Q: What does GGA-PBEsol give for the V_{S}^0 defect (site 2 of 5) in Sn4PtS10 in P-3m1, #164 (relative to the pure elements, supercell of 45 atoms) (remark: doubtful: it includes the strain energy of another functional's geometry)?
A: The defect formation energy is 1.4 eV.

Task: estimate the r²SCAN result for the ZrCoBC (100) surface in P4/nmm, #129 (film thickness 6.7 Å).
Answer: work function 4.3 eV

Q: What does r²SCAN give for V2MnRu3 in P4/mmm (remark: not the ground state; without LO-TO splitting)?
A: The top optical phonon is 309 cm-1.

Q: What does HISS give for the (110) surface of LiNi2Si in Fm-3m (3.9 Å film)?
A: The density of states within about 0.2 eV of the Fermi level is 0.241 states/eV per atom.